Calculated properties

crystal	case	functional	remark	lower limit of log10 of the uptake-rate ratio Mo(110)/Si3N4 at 250 °C	maximum log10 ratio of uptake rates, Mo(110) over Si3N4, at 250 °C (upper bound)
bare Mo(110) versus amorphous Si3N4 with 4.3 NH2 and 4.3 NH per nm²	initial uptake of MoCl5 after the inhibitor HCOOH (100 Pa; a full layer wherever it stays), precursor at 10 Pa	transition-state theory on r²SCAN+rVV10 (no better than guessing on published processes)	this method missed its lab check on sticking probabilities; first steps on ideal surfaces, not a film's selectivity; one patch of a glass that a learned potential made; the limits are for a further step that takes 1 s or no time; the slab has a lower form; this approach missed its lab check on selectivity; uptake on Si3N4 may be too low	-2.0	6.1